We ran DD-r2SCAN on interstitial O in HfZrO4 [Pc] (net spin 0 μB at charge +2 and 1 μB at charge +1, in a metastable form at charge +1) (remark: one charge is never the lowest (negative U); such values missed their lab check) and found that its ħΩ (charge +2, +2/+1 configuration coordinate) is 71 meV, its Franck–Condon energy EFC in final charge state +1, from the ground-state geometry of initial charge state +2 is 3.88 eV, its SHR in charge state +1, from the geometry of charge state +2 is 110 and its ħΩ (charge +1, +2/+1 configuration coordinate) is 35 meV.
We ran HSE06 on Ca on Hf's site next to interstitial F in monoclinic HfO2 [P21/c] (net spin 1 μB at charge -2 and 0 μB at charge -3, in a metastable form at charge -2) (remark: one charge is never the lowest (negative U); such values missed their lab check) and found that its ħΩ (charge -2, -2/-3 configuration coordinate) is 30 meV, its Franck–Condon energy EFC in final charge state -3, from the ground-state geometry of initial charge state -2 is 1.75 eV, its SHR in charge state -3, from the geometry of charge state -2 is 49, its ħΩ (charge -3, -2/-3 configuration coordinate) is 32 meV and its emission linewidth at 0 K for electron capture by the -2 charge state is 0.64 eV.
We ran DD-r2SCAN on Al_Ti in rutile (titanium(IV) oxide) (total magnetic moment 2 μB for q = +1 and 1 μB for q = 0) (remark: depends on the cell's size; such values missed their lab check) and found that its ħΩ (charge +1, +1/0 configuration coordinate) is 28 meV, its Franck–Condon energy EFC in final charge state 0, from the ground-state geometry of initial charge state +1 is 1.40 eV, its SHR in charge state 0, from the geometry of charge state +1 is 39 and its ħΩ (charge 0, +1/0 configuration coordinate) is 32 meV.
We ran DD-r2SCAN on Ag on Cd's site in zinc-blende CdTe [F-43m] (net spin 1 μB at charge 0 and 0 μB at charge -1) (remark: such values missed their lab check) and found that its ħΩ (charge 0, 0/-1 configuration coordinate) is 7 meV, its Franck–Condon energy EFC in final charge state -1, from the ground-state geometry of initial charge state 0 is 0.09 eV, its SHR in charge state -1, from the geometry of charge state 0 is 7.7, its ħΩ (charge -1, 0/-1 configuration coordinate) is 8 meV and its emission linewidth at 0 K for electron capture by the 0 charge state is 0.09 eV.
When a Sc_Ga-P_N pair in alpha-gallium mononitride (total magnetic moment 1 μB for q = +1 and 0 μB for q = 0) is calculated with r2SCAN (remark: the pair isn't bound at some charges; one charge would lose its carrier to a band; such values missed their lab check), the ħΩ (charge +1, +1/0 configuration coordinate) is 28 meV, the Franck–Condon energy EFC in final charge state 0, from the ground-state geometry of initial charge state +1 is 0.27 eV, the SHR in charge state 0, from the geometry of charge state +1 is 4.9, the ħΩ (charge 0, +1/0 configuration coordinate) is 37 meV and the emission linewidth at 0 K for electron capture by the +1 charge state is 0.33 eV.
When Ga_Zr in baddeleyite (zirconium(IV) oxide) (μ_tot(q = +1) = 2 μB, μ_tot(q = 0) = 1 μB, q = +1 in a metastable atomic configuration) is calculated with r2SCAN (remark: the same atoms are lower as another defect; one charge would lose its carrier to a band; such values missed their lab check), the ħΩ (charge +1, +1/0 configuration coordinate) is 28 meV, the Franck–Condon energy EFC in final charge state 0, from the ground-state geometry of initial charge state +1 is 0.74 eV, the SHR in charge state 0, from the geometry of charge state +1 is 16, the ħΩ (charge 0, +1/0 configuration coordinate) is 37 meV and the emission linewidth at 0 K for electron capture by the +1 charge state is 0.44 eV.